According to r2SCAN+rVV10, the barium platinum phosphide BaPt2P (space group I4_1/amd) has a closest Pt–P contact distance of 2.30 Å and a closest Ba–Pt contact distance of 3.48 Å.

At the r2SCAN+rVV10 level, C5H7BrO2Pd (space group P-1) shows a calculated direct gap Eg^dir of 2.53 eV.